Simulation summary

At the RPBE//r2SCAN+rVV10 level, the etch step (*O)3Si(OH) + H3PO4(g) → (*O)2Si(OH)(OPO(OH)2) + *OH (H3PO4 breaking the Si-O back bond) on OH-terminated SiO₂(101) (α-cristobalite, single silanols, 4.9 OH nm⁻²) (lateral cell size: 1.63 nm²) (remark: r2SCAN+rVV10 missed its lab check on barriers) shows an activation barrier (from the adsorbed state) of 1.73 eV, a transition-state energy (relative to the separated reactants) of 1.10 eV, a reverse barrier of -0.04 eV and an overall barrier (largest rise from any state to a later one) of 1.77 eV.
At the rev-vdW-DF2//r2SCAN+rVV10 level, the etch step (*Si)2(*SiCl)SiCl + MeOH(g) → (*Si)2(*SiCl)Si(OCH3) + HCl(g) (MeOH replacing Cl) on dimerized Si(100)-(2×1) with one terminal Si-Cl bond per dimer atom (lateral cell size: 1.18 nm²) (remark: r2SCAN+rVV10 missed its lab check on barriers) shows an activation barrier (from the adsorbed state) of 0.51 eV, a transition-state energy (relative to the separated reactants) of 0.32 eV, a reverse barrier (from the adsorbed products) of 0.28 eV and an overall barrier (largest rise from any state to a later one, desorption included) of 0.51 eV.
According to RPBE//r2SCAN+rVV10, the reaction SiH3CH3(g) → SiH2CH3* + H* (dissociative adsorption) at two neighbouring rebonded atoms at a step's foot (bare Ge and bare Ge) on otherwise H-passivated Si(001)-2×1 surface with rebonded SB steps (4.73 nm² simulation cell) (remark: r2SCAN+rVV10 missed its lab check on barriers) has an activation barrier (from the adsorbed state) of 0.18 eV, a transition-state energy (relative to the separated reactants) of 0.20 eV and a reverse barrier of 1.60 eV.
According to rev-vdW-DF2//r2SCAN+rVV10, the etch step (*Ge)(*GeH)2GeH + HF(g) + NH3(g) → (*Ge)(*GeH)2GeF + H2(g) + NH3(g) (HF replacing H, with NH3 as the proton's relay) on (110)-oriented germanium in which every top surface atom carries one H atom (lateral cell size: 1.36 nm²) (remark: r2SCAN+rVV10 missed its lab check on barriers) has an activation barrier (from the adsorbed state) of 1.30 eV, a transition-state energy (relative to the separated reactants) of 0.41 eV and a reverse barrier (from the adsorbed products) of 1.19 eV.